Formula, Symmetry, Case, Method, Remark, Result
rhombohedral CsLi2LaI6, R3, -, r2SCAN meta-GGA, -, "relative permittivity εr (electronic contribution, averaged over directions) 3.587; long-wavelength refractive index n∞ averaged over polarisation directions 1.894; double refraction (ne − no) -0.021"
orthorhombic ordered Mg0.5Cd0.5Te, Pmc2_1, -, DFT (PBEsol), -, "relative permittivity εr (electronic contribution, averaged over directions) 6.888; long-wavelength refractive index n∞ averaged over polarisation directions 2.624"
tetragonal KInCl4, I4_1/a, -, DFT (PBEsol), -, "relative permittivity εr (electronic contribution, averaged over directions) 2.808; long-wavelength refractive index n∞ averaged over polarisation directions 1.676; double refraction (ne − no) -0.004"
orthorhombic Cd3S2Se, Cmc2_1, -, r2SCAN meta-GGA, -, "relative permittivity εr (electronic contribution, averaged over directions) 5.726; long-wavelength refractive index n∞ averaged over polarisation directions 2.393"
hexagonal AuIrO2, P6_3/mmc, -, N12, doubtful, "relative permittivity εr (electronic contribution, averaged over directions) 12.03; long-wavelength refractive index n∞ averaged over polarisation directions 3.468"
tetragonal HfSnO4, I4_1/amd, -, r²SCAN+D3(BJ)-ATM, -, "relative permittivity εr (electronic contribution, averaged over directions) 4.426; long-wavelength refractive index n∞ averaged over polarisation directions 2.104; double refraction (ne − no) 0.179"
tetragonal LiCd2GaTe4, I-42m, -, N12, doubtful, "relative permittivity εr (electronic contribution, averaged over directions) 7.850; long-wavelength refractive index n∞ averaged over polarisation directions 2.802"
monoclinic ordered MgSn0.5Ge0.5AsP, C2, -, r2SCAN meta-GGA, -, "relative permittivity εr (electronic contribution, averaged over directions) 9.040; long-wavelength refractive index n∞ averaged over polarisation directions 3.007"
rhombohedral Au3NbSeTe3, R3m, -, PBEsol+U, doubtful, "relative permittivity εr (electronic contribution, averaged over directions) 10.24; long-wavelength refractive index n∞ averaged over polarisation directions 3.200"
monoclinic PbCd4TeSe4, Cm, -, DFT (PBEsol), -, "relative permittivity εr (electronic contribution, averaged over directions) 7.960; long-wavelength refractive index n∞ averaged over polarisation directions 2.821"
monoclinic ordered RbSi0.5Ge0.5H3, Pm, -, N12, -, "relative permittivity εr (electronic contribution, averaged over directions) 3.377; long-wavelength refractive index n∞ averaged over polarisation directions 1.838"
ZnInPS, R3m, on the lattice of ZnGaPS, DFT (PBEsol), doubtful, "relative permittivity εr (electronic contribution, averaged over directions) 8.198; long-wavelength refractive index n∞ averaged over polarisation directions 2.863"